Calculated properties

At the DFT (PBEsol) level, the (010) orthorhombic LiCNS surface in Pnma (film 5.4 angstroms in thickness) (remark: doubtful: the cells may differ in a second way, such as a distortion that only some of them made, so their differences needn't come from the stated change) shows an EA of 2.79 eV.
At the HSE06 hybrid DFT level, a neutral Pt antisite on the Ir site in monoclinic Ir2Co2PtAl5 in C2/m (30-atom simulation cell) shows a density of states within about 0.4 eV of the Fermi energy of 0.215 states/eV per atom.